First-principles data

m-zirconium oxide, N_i, charge 0, spin 1/2, about C1 symmetry, nucleus: Zr with 7 O at 2.05 to 2.35 Å and 1 N at 2.74 Å, 2.74 Å from the atom with the most spin by DD-PBE0 on HSE06 geometries (remark: this charge is never the stable one; the isotropic part is numerically unsure by about 3 MHz; the isotropic part lacks core polarization) -> isotropic component of the ⁹¹Zr hyperfine tensor 6.16 MHz